r2SCAN gives a (0001)-oriented surface of Mo2Ga2C (P63/mmc, No. 194) an oxygen adsorption energy calculated with the r²SCAN functional of -0.93 eV, a nitrogen adsorption energy calculated with the r²SCAN functional of -0.89 eV and a r2SCAN adsorption energy of N relative to that of O of 0.041 eV.